Within PBEsol+DMFT at 600 K, paramagnetic, Ga2VO4 (Imma) is found to have a largest instantaneous local moment along one axis by DMFT of 2.99 μB, a paramagnet's largest lasting local moment along one axis by DMFT of 2.90 μB and a gap of the paramagnet by DMFT of 0.41 eV.